Computed values

Au6CdZrSe3S3 (R3, no. 146) | PBEsol | volume 23.0 Å³ per atom
PbGeSe2 (P2_1/m, no. 11) | r²SCAN+rVV10 | volume 26.5 Å³ per atom